oxygen vacancy (V_O) close to the interface between amorphous Al2O3 and amorphous SiO2, within non-crystalline Al2O3, 1.2 Å from interface no. 2 by DFT-r2SCAN (remark: one site in one model; shallow levels aren't counted; a lower structure may be missing) -> stable charge with the Fermi level at the VBM of amorphous Al2O3 2 e, stable charge with the Fermi level at the CBM of amorphous Al2O3 -1 e